Compound & Space group & Method & Refractive index along the a axis at 589 nm & Index of refraction along b at a wavelength of 589 nm & Refractive index for 589 nm light polarised parallel to the c-axis \\
\hline
AgRbTe & #51 & r2SCAN+rVV10 shifted to the HSE06 gap & 2.89 & 2.11 & 2.79 \\